DFT results

According to r2SCAN, Ba2ScTaO6 (Pmm2) (+3% uniaxial strain along [100]) has a longest distance from Ba to its first shell of neighbours of 3.079 Å and a mean transverse strain of -0.733 %. According to WC, tetragonal ordered Mg₀.₅Cd₀.₅Te (No. 122) has a calculated smallest direct gap of 1.329 eV. At the PET-OMAD-S (machine-learned potential) level, tetragonal GeZnTe₂ (No. 140) shows a lowest optical phonon at the zone centre (negative if imaginary) of -59.05 cm⁻¹. According to LDA (VWN), hexagonal TaHf₅ (No. 189) has a density of states within about 0.2 eV of the Fermi level of 1.223 states/eV per atom.